Calculated properties

With rVV10, we obtain for rhombohedral Ti₃Te₅Se (R3, no. 146) a density of electronic states g(E) within roughly 0.2 eV on either side of the Fermi level of 0.496 states/eV per atom.
With PET-MAD-S 1.6 (machine-learned potential), we obtain for trigonal CaLaIr (P3m1, no. 156) a lowest ω_opt(Γ) (< 0 if imaginary) of 87.76 1/cm.
Calculations on rutile VO₂ (P4₂/mnm, no. 136) (pressure: 2.5 GPa) with r2SCAN+SOC yield a density of electronic states g(E) within roughly 0.2 eV on either side of the Fermi level of 0.447 states/eV per atom, a largest atomic spin magnetic moment of 1.112 μB and a magnitude of the largest atomic orbital magnetic moment of 0.021 μB.
Calculations on rhombohedral BiAlO₃ with PET-OMAD-S (machine-learned potential) yield an elastic tensor component C44 of 64.37 GPa, a Poisson's ratio (Voigt–Reuss–Hill average) of 0.269, a longitudinal sound speed in the polycrystalline material of 5.260 km s⁻¹, an isotropic aggregate V_S of 2.958 km s⁻¹ and a Debye temperature Θ_D from the average sound velocity of 440.4 K.
With HSE06, we obtain for trigonal ordered Mg₀.₂₅Hg₀.₂₅Zn₀.₅Te (P3m1, no. 156) ((0001) biaxial strain, ε = -1%) a computed bandgap of 1.30 eV.
With PBEsol+D3(BJ), we obtain for tetragonal AgCuAl₂S₄ (I4̄2m, no. 121) a cell volume per atom of 18.9 A^3/atom.
With HSE06, we obtain for GaAlPSb (R3m) (remark: doubtful: it includes the strain energy of another functional's geometry) a formation energy of -0.38 eV/atom.
Calculations on MgHg3Se3Te (P3m1) with AM05 yield a formation energy of -0.49 eV/atom.
Calculations on Zn5S4Se (R3m) with r2SCAN+rVV10 yield an electron effective mass m* of 0.17 m0.
With r2SCAN+D4, we obtain for trigonal Ba₂ZnH₆ (P3̄m1, no. 164) ((0001) biaxial strain, ε = +1.2%) a lowest ω_opt(Γ) (< 0 if imaginary) of 98.72 1/cm, a ⟨ε_∞⟩ of 5.255, a long-wavelength index of refraction (isotropic average) of 2.292 and a refractive index difference n_e − n_o of -0.081.
With LDA, we obtain for In3AlSb3As (Cm) (-1.5% uniaxial strain along [100], other dimensions held) (remark: doubtful: the gap is so narrow that the bands may be crossed or inverted) a computed E_g^dir of 0.067 eV.
With PBEsol, we obtain for ZrTaFeAl3 (R3m) (remark: without LO-TO splitting) an ω_max(Γ) of 518 1/cm.
Calculations on Cd3Zn4S6Se (R3m) with PBEsol (remark: doubtful) yield a ⟨ε_∞⟩ of 6.481 and a long-wavelength index of refraction (isotropic average) of 2.546.
With PBEsol+DMFT, we obtain for T′-La2PdO4 (I4/mmm) (on the lattice of La2CuO4) a largest screened d-shell local moment in the paramagnetic phase of 0.035 μB and a largest unscreened (instantaneous) d-shell local moment of 0.843 μB.
With BEEF-vdW, we obtain for trigonal In₂NP (P3m1, no. 156) (pressure: 1.5 GPa) a cell volume per atom of 20.8 A^3/atom.
Calculations on cubic Sc₇In (Fm3̄m, no. 225) with HSE06 yield a cell volume per atom of 24.5 A^3/atom.